Rb6O2Se in P31m was studied in r2SCAN+rVV10, where its valence-band separation Ev1 − Ev2 equals 0.00 eV.

Within r²SCAN, Ta3Pb2RbO10 in P4/mmm, #123 is found to have a valence-band separation Ev1 − Ev2 of 0.11 eV.